| Crystal | Space group | Theory | L* value | CIELAB a* | CIELAB b* (+ yellow, − blue) | C*ab |
|---|---|---|---|---|---|---|
| monoclinic Zr2Ti2Co | C2/m | DFT (r2SCAN) | 80 | 0.00 | 3 | 3 |
| orthorhombic Yb2Tl | Pnma | DFT (r2SCAN) | 79 | 0.00 | -1 | 1 |
| Li2Sm2Ge3 | Cmcm | DFT (r2SCAN) | 75 | -2 | 3 | 3 |
| 1T-zirconium(IV) telluride | P-3m1 | r2SCAN+rVV10 | 66 | 12 | 16 | 20 |
| Nb2NiZn | P4/mmm | DFT (r2SCAN) | 77 | 2 | -1 | 2 |
| tetragonal Rh2TaAl | I4/mmm | DFT (r2SCAN) | 76 | -2 | -2 | 2 |
| cubic Sc6Sn2CO | Fm-3m | DFT (r2SCAN) | 64 | 0.00 | -6 | 6 |
| orthorhombic Ga5P3Te3 | Pmm2 | r2SCAN+rVV10 | 67 | 0.00 | -3 | 3 |
| orthorhombic NiPt3 | Pmm2 | DFT (r2SCAN) | 86 | 1 | 5 | 5 |
| tetragonal Sc4ZnIn3 | P4/mmm | DFT (r2SCAN) | 77 | 2 | -1 | 2 |
| Ti6ZnSe2 | P-62m | DFT (r2SCAN) | 78 | 2 | 3 | 4 |
| SrMg2Ga2 | I4/mmm | DFT (r2SCAN) | 83 | -1 | 13 | 13 |
| rhombohedral Ta2Nb2Mo3 | R-3m | DFT (r2SCAN) | 82 | 1 | 1 | 1 |
| hexagonal CuZn15 | P-6m2 | DFT (r2SCAN) | 90 | 0.00 | -4 | 4 |
| tetragonal La2Ni4AgAs3 | P-4m2 | DFT (r2SCAN) | 73 | 0.00 | 2 | 2 |
| orthorhombic AgAu2GeSe4 | I222 | r2SCAN+rVV10 | 63 | -6 | -1 | 6 |
| Pt4B3 | C2/c | DFT (r2SCAN) | 79 | 1 | 4 | 4 |
| tetragonal Mg3TaPt12 | P4/mmm | DFT (r2SCAN) | 85 | -2 | 3 | 4 |
| orthorhombic HoPtGe | Pnma | DFT (r2SCAN) | 72 | -2 | 5 | 5 |
| orthorhombic ScHfCu2Al4 | Amm2 | DFT (r2SCAN) | 78 | 0.00 | 1 | 1 |
| monoclinic La6IrS5 | C2/m | r2SCAN+rVV10 | 48 | 17 | -18 | 25 |
| cubic YRh2Zn | Fm-3m | DFT (r2SCAN) | 77 | -5 | 2 | 5 |
| orthorhombic Zn3In5 | Cmmm | DFT (r2SCAN) | 96 | 0.00 | 0.00 | 0.00 |
| TaNi2Ir | Cmcm | DFT (r2SCAN) | 82 | 1 | -1 | 1 |